[DFT (r2SCAN)] indium zinc oxide (amorphous, 1 In per 2 Zn), O atom (bonded to 1 In and 3 Zn; 3.64 Å from the defect) at an O vacancy (charge 0; the missing O was bonded to 4 Zn; nearest metals Zn at 1.4 Å, Zn at 1.6 Å, Zn at 1.7 Å, Zn at 2.3 Å and Zn at 3.1 Å) (remark: not checked against measurements; a learned potential made the glass; with the core hole its sign may differ): initial-state O 1s core-level binding energy shift relative to the O average in the defect-free film = -0.05 eV, change in the atom's initial-state O 1s binding energy on introducing the defect = 0.06 eV
[ωB97M-V//ωB97X-D3(BJ)] reactant complex of the gas-phase abstraction Rh(EtCp)(chd) + F → Rh(cyclo[CH2CHCHCHCHCH])(EtCp) + HF, doublet; chd: 1,3-cyclohexadiene (remark: not checked against measurements): enthalpy relative to the separated reactants at 298 K = -246.0 kJ/mol
[HSE06 on r2SCAN geometries] a-Ga2O3, O atom (bonded to 3 Ga at 1.85 to 2.02 Å), defect-free, melt-quenched sample 8 (remark: such values missed their lab check; a learned potential made the glass): electric quadrupole coupling constant C_Q of the O-17 nucleus = 6.63 MHz
[rev-vdW-DF2] AlH3(N(CH3)3) adsorbed on Al-terminated RuAl(100) precovered with 2.5 Me-amd per nm², 1.61 nm² cell, Me-amd: N,N'-dimethylacetamidinate (remark: this method missed its lab check on clean surfaces): surface binding energy of the adsorbate, Eb (negative if bound) = -1.61 eV
[DFT (r2SCAN)] rhombohedral LaAlO3, interstitial Ca atom (Ca_i), in the lowest-lying minimum on its diffusion path (remark: rough, as the host's stress is far from linear; a rival form or path lies close; not checked against measurements): lowest eigenvalue of the elastic dipole tensor in charge state +2, with the Fermi level at the VBM (positive for lattice expansion) = 22.3 eV, intermediate principal value of the elastic dipole tensor (positive = expansive) for charge state +2, Fermi level at the VBM = 26.9 eV, elastic dipole tensor, max. principal value (q = +2, EF at VBM, > 0 for expansion) = 45.4 eV
[DFT (r2SCAN)] tetragonal Ta4N5 (space group I4/m, #87), Sc_i migration (remark: not checked against measurements; a lower path may be missing): migration energy along [001] = 5.05 eV, upper limit on the migration energy for diffusion in all three dimensions = 5.27 eV, solution energy at the highest saddle point, relative to bulk Sc = 3.40 eV
[DFT (r2SCAN)] Mn replacing Ru at the coincidence heterointerface of RuAl(110) and the Ta-terminated (0001) face of WC-prototype TaN, Γ = 1/1.51 atoms/nm², 6:10 interface supercell, twisted by 24.7°, TaN lattice strained 1.6% and -0.5% (remark: this method missed its lab check; an idealized interface, with no sites tried inside the TaN; the host has moments that may be an artifact; the conductor would break within itself first): Rice-Wang change in work of separation per solute atom, solute on the RuAl fracture surface (negative if embrittling) = -0.66 eV, ΔW_sep (solute on the RuAl fracture surface) = -0.07 J/m2
[hybrid DFT (HSE06)] bixbyite Sc2O3, substitutional Al impurity at the Sc site (AlSc), at the Sc site with 6 O neighbors (average distance 2.12 Å), spin moment 0 μB in the 0 charge state and 1 μB in the -1 charge state: generalized coordinate change ΔQ, charge states 0/-1 = 2.05 amu^½ Å, largest shift in atomic position between the relaxed 0 and -1 charge states = 0.14 Å
[LAK on r2SCAN geometries] gallium zinc oxide (amorphous, 2 Ga per 1 Zn), O atom (bonded to 2 Ga and 1 Zn; 3.57 Å from the defect) at interstitial H (charge +1; as a hydroxyl; nearest metals Ga at 2.3 Å, Ga at 2.4 Å, Ga at 2.6 Å, Ga at 3.3 Å and Ga at 3.3 Å) (remark: such values missed their lab check; a learned potential made the glass): electric quadrupole coupling constant C_Q of the O-17 nucleus = 4.77 MHz
[DFT (r2SCAN)] gallium zinc oxide (amorphous, 1 Ga per 5 Zn), Zn atom (with a share of the trapped electrons; neighbours O at 1.94, 2.04 and 2.08 Å; nearest metal Zn at 2.40 Å; 4.01 Å from the defect) at interstitial H (charge -1; as a hydroxyl; nearest metals Zn at 2.3 Å, Zn at 2.3 Å, Ga at 2.4 Å, Zn at 2.4 Å and Zn at 2.6 Å) (remark: such values missed their lab check; a learned potential made the glass; it may ionize in a larger cell; metals trap two of the electrons, and in HSE06 such forms are almost never as stable as charge +1): C_Q(⁶⁷Zn) = -16.5 MHz, ηQ = 0.47
[rev-vdW-DF2//r2SCAN+rVV10] hydroxylated monoclinic HfO2(-111) surface with terminal and bridging OH densities of 2.3 and 2.3 nm⁻², respectively, reaction O-H* + TaCl5 → O-TaCl4* + HCl (first ligand exchange), 1.31 nm² surface cell (remark: r2SCAN+rVV10 missed its lab check on barriers; other bonds change too; the path ends above the lowest product, and the step's own rise may be far lower; the saddle may be that of another motion): overall barrier height, largest energy difference between any state and a later, higher one, counting desorption = 1.64 eV
[B3LYP-D4/C-PCM] first transition state in the aqueous cleavage of the Si-Si bond of SiH3-SiH3 (a cluster model of silicon) by HF2⁻, 4 further explicit waters, etchant at 1 mol/L, associative path; at this point: Si-F forms: Si–Si distance to the leaving group = 2.337 Å, unsigned wavenumber of the imaginary mode = 78 cm-1, length of the forming Si–F bond = 2.246 Å, ∠(incoming group···central atom–leaving group) = 77 deg